DFT results

We ran LAK on r²SCAN geometries on an O atom (neighbours Zn at 2.02 Å (which has 3 O), Zn at 2.08 Å (3 O), In at 2.16 Å (5 O), In at 2.16 Å (5 O); 2.65 Å from the defect) at an O vacancy holding two H (charge +1; as two H on metals; the missing O was bonded to 1 In and 3 Zn; nearest metals Zn at 1.8 Å, In at 2.0 Å, Zn at 2.1 Å, Zn at 3.0 Å and Zn at 3.1 Å) in low-density amorphous InGaZnO4 (4.75 g/cm³) (remark: a learned potential made the glass; the structure isn't a minimum in HSE06; this form is never the stable one in HSE06) and found that its ¹⁷O isotropic hyperfine coupling constant is -4.2 MHz, its ¹⁷O hyperfine tensor eigenvalue closest to zero is 1.1 MHz, its intermediate-magnitude principal component of the oxygen-17 hyperfine interaction is 1.3 MHz and its principal ¹⁷O HFCC (largest in magnitude) is -15.0 MHz.